Calculated properties

SG4 predicts that Sr2Al3 [Cmcm] has a volume of 28.2 Å³/atom.